First-principles data

According to RPBE, monoclinic NiP2 (compare: structure) has a RPBE band gap of 0.37 eV. Experiment gives NiP2 (C2/c) an optical gap of 0.73 eV (300 K, direct).
According to RPBE, Ba1 Ir1 Si3 (space group I4mm, #107) (compare: mixture) has a RPBE band gap of 0.00 eV.